DFT results

At the r²SCAN+rVV10 level, a surface Ir atom (bonded to 9 Ir, and to F of the adsorbate; 1.3 Å below the adsorbate-free surface's top heavy atom) beside intact adsorbed SiMe3F on Ir(111) surface with a 1/4 ML (2×2) oxygen overlayer in fcc hollow sites (coverage 0.98 per nm²) shows an Ir-Ir bond length (min) of 2.68 Å, a maximum bond distance r_max(Ir–Ir) of 2.72 Å and a length of the Ir-F bond to the adsorbed species of 2.36 Å.